r²SCAN predicts that a neutral S vacancy defect (site 2 of 3) in TiSn$_{3}$S$_{7}$Se (#160) (24-atom cell) has an average displacement of first-nearest-neighbor atoms away from the defect site of 0.172 angstrom and a maximum atomic displacement in the host lattice of 0.506 angstrom.

PBEsol gives a neutral Ba vacancy (next to 2 Ag and 10 Zn) in Ba2AgZn3 (Fmmm) (24-atom cell) an average displacement of first-nearest-neighbor atoms away from the defect site of -0.100 angstrom and a maximum atomic displacement in the host lattice of 0.745 angstrom.

r²SCAN gives a neutral Ta-on-Nb antisite (next to 8 Nb) in TaNb$_{2}$ (#65) (24-atom cell) an average displacement of first-nearest-neighbor atoms away from the defect site of 0.013 angstrom and a maximum atomic displacement in the host lattice of 0.027 angstrom.

r²SCAN gives a neutral Ni-on-Pt antisite (next to 1 Ni, 7 Pd and 4 Pt) in Pt$_{4}$Pd$_{3}$Ni (#12) (32-atom cell) an average displacement of first-nearest-neighbor atoms away from the defect site of -0.033 angstrom and a maximum atomic displacement in the host lattice of 0.052 angstrom.

r²SCAN gives a neutral F vacancy defect (4-fold site) in Fr$_{3}$LuF$_{6}$ (#87) (30-atom cell) an average displacement of first-nearest-neighbor atoms away from the defect site of 0.145 angstrom and a maximum atomic displacement in the host lattice of 0.242 angstrom.

r²SCAN gives a neutral Sn vacancy defect in Ag$_{7}$Sn (#225) (32-atom cell) an average displacement of first-nearest-neighbor atoms away from the defect site of -0.078 angstrom and a maximum atomic displacement in the host lattice of 0.078 angstrom.

r²SCAN gives a neutral In-on-Al antisite (site 2 of 2) in ScIn2Al2N5 (Cm) (30-atom cell) an average displacement of first-nearest-neighbor atoms away from the defect site of 0.128 angstrom and a maximum atomic displacement in the host lattice of 0.164 angstrom.

r²SCAN gives a neutral Pt-on-Sn antisite in Ta$_{6}$PtSn (#200) (32-atom cell) an average displacement of first-nearest-neighbor atoms away from the defect site of -0.022 angstrom and a maximum atomic displacement in the host lattice of 0.031 angstrom.

r²SCAN gives a neutral Hf-on-Sc antisite in ScHf$_{4}$In$_{5}$ (#123) (40-atom cell) an average displacement of first-nearest-neighbor atoms away from the defect site of -0.003 angstrom and a maximum atomic displacement in the host lattice of 0.018 angstrom.

r²SCAN gives a neutral vanadium vacancy defect (site 1 of 2) in ordered Hf$_{0.5}$Ti$_{0.5}$VO$_{4}$ (#44) (36-atom cell) an average displacement of first-nearest-neighbor atoms away from the defect site of 0.250 angstrom and a maximum atomic displacement in the host lattice of 0.464 angstrom.

r²SCAN gives a neutral Hf vacancy defect (3-fold site) in Hf$_{3}$AlC$_{2}$ MAX phase (#194) (36-atom cell) an average displacement of first-nearest-neighbor atoms away from the defect site of 0.163 angstrom and a maximum atomic displacement in the host lattice of 0.688 angstrom.

PBEsol predicts that a neutral Si vacancy defect in ordered Sn$_{0.5}$Ge$_{0.25}$Si$_{0.25}$O$_{2}$ (#10) (48-atom cell) has an average displacement of first-nearest-neighbor atoms away from the defect site of 0.259 angstrom and a maximum atomic displacement in the host lattice of 0.445 angstrom.

r²SCAN predicts that a neutral S-on-N antisite in Y$_{4}$CNS$_{2}$ (#164) (32-atom cell) has an average displacement of first-nearest-neighbor atoms away from the defect site of 0.149 angstrom and a maximum atomic displacement in the host lattice of 0.152 angstrom.

r²SCAN predicts that a neutral C vacancy defect in LaY$_{2}$AlC (#123) (40-atom cell) has an average displacement of first-nearest-neighbor atoms away from the defect site of 0.075 angstrom and a maximum atomic displacement in the host lattice of 0.081 angstrom.

r²SCAN predicts that a neutral O vacancy defect in La$_{2}$Y$_{4}$Sn$_{3}$O$_{2}$ (#139) (33-atom cell) has an average displacement of first-nearest-neighbor atoms away from the defect site of 0.065 angstrom and a maximum atomic displacement in the host lattice of 0.070 angstrom.

r2SCAN+D3(BJ) predicts that a neutral Nb vacancy in NbWS3Te (Pm) (36-atom cell) has an average displacement of first-nearest-neighbor atoms away from the defect site of -0.010 angstrom and a maximum atomic displacement in the host lattice of 0.273 angstrom.

r²SCAN gives a neutral Sc-on-Mg antisite in MgScNb$_{2}$N$_{4}$ (#10) (32-atom cell) an average displacement of first-nearest-neighbor atoms away from the defect site of 0.002 angstrom and a maximum atomic displacement in the host lattice of 0.133 angstrom.

r²SCAN gives a neutral Sb-on-Ir antisite in LaIrSbO (P4/nmm) (32-atom cell) an average displacement of first-nearest-neighbor atoms away from the defect site of 0.312 angstrom and a maximum atomic displacement in the host lattice of 0.336 angstrom.

r²SCAN predicts that a neutral Pd-on-Fe antisite in MnFePd$_{3}$Ni$_{3}$ (#99) (32-atom cell) has an average displacement of first-nearest-neighbor atoms away from the defect site of 0.051 angstrom and a maximum atomic displacement in the host lattice of 0.128 angstrom.

r²SCAN predicts that a neutral Ag vacancy defect in CaLaAgSe$_{3}$ (#11) (24-atom cell) has an average displacement of first-nearest-neighbor atoms away from the defect site of -0.112 angstrom and a maximum atomic displacement in the host lattice of 0.313 angstrom.

r²SCAN gives a neutral Pt vacancy defect in Mg$_{3}$Y$_{3}$IrPt$_{2}$ (#157) (27-atom cell) an average displacement of first-nearest-neighbor atoms away from the defect site of 0.056 angstrom and a maximum atomic displacement in the host lattice of 0.088 angstrom.

r2SCAN+D3(BJ) gives a neutral Te-on-Se antisite (site 4 of 7) in ordered W$_{0.75}$Mo$_{0.25}$Se$_{1.75}$Te$_{0.25}$ (#6) (24-atom cell) an average displacement of first-nearest-neighbor atoms away from the defect site of 0.035 angstrom and a maximum atomic displacement in the host lattice of 0.038 angstrom.

r²SCAN predicts that a neutral Cu-on-Rh antisite in Rh$_{2}$CuAl$_{8}$ (#12) (33-atom cell) has an average displacement of first-nearest-neighbor atoms away from the defect site of 0.020 angstrom and a maximum atomic displacement in the host lattice of 0.094 angstrom.

r²SCAN predicts that a neutral Se vacancy defect (site 3 of 4) in ordered Cd$_{0.5}$Zn$_{0.5}$S$_{0.5}$Se$_{0.5}$ (#160) (48-atom cell) has an average displacement of first-nearest-neighbor atoms away from the defect site of -0.385 angstrom and a maximum atomic displacement in the host lattice of 0.601 angstrom.

r²SCAN predicts that a neutral N vacancy defect in Mn$_{6}$N (#12) (28-atom cell) has an average displacement of first-nearest-neighbor atoms away from the defect site of -0.088 angstrom and a maximum atomic displacement in the host lattice of 0.109 angstrom.

r²SCAN predicts that a neutral Li vacancy in KLi2F3 (I4/mmm) (54-atom cell) has an average displacement of first-nearest-neighbor atoms away from the defect site of 0.150 angstrom and a maximum atomic displacement in the host lattice of 0.397 angstrom.

r²SCAN predicts that a neutral Sr vacancy defect (next to 2 Ga and 5 Pt) in Sr$_{4}$Pt$_{3}$Ga (#25) (32-atom cell) has an average displacement of first-nearest-neighbor atoms away from the defect site of -0.378 angstrom and a maximum atomic displacement in the host lattice of 1.593 angstrom.

r²SCAN predicts that a neutral Si vacancy defect in CaRhNiSi$_{2}$ (#119) (25-atom cell) has an average displacement of first-nearest-neighbor atoms away from the defect site of 0.082 angstrom and a maximum atomic displacement in the host lattice of 0.184 angstrom.

r²SCAN predicts that a neutral Ti-on-W antisite in HfWTi3C5 (R3m) (40-atom cell) has an average displacement of first-nearest-neighbor atoms away from the defect site of 0.001 angstrom and a maximum atomic displacement in the host lattice of 0.015 angstrom.

r²SCAN predicts that a neutral Zn vacancy defect in TiNi$_{9}$Zn$_{2}$ (#123) (48-atom cell) has an average displacement of first-nearest-neighbor atoms away from the defect site of -0.050 angstrom and a maximum atomic displacement in the host lattice of 0.061 angstrom.

r²SCAN predicts that a neutral Ta vacancy in Ta2V3W (R-3m) (24-atom cell) has an average displacement of first-nearest-neighbor atoms away from the defect site of 0.018 angstrom and a maximum atomic displacement in the host lattice of 0.112 angstrom.

r²SCAN gives a neutral As vacancy defect (site 1 of 2) in Y$_{4}$As$_{3}$Te (#194) (48-atom cell) an average displacement of first-nearest-neighbor atoms away from the defect site of 0.071 angstrom and a maximum atomic displacement in the host lattice of 0.071 angstrom.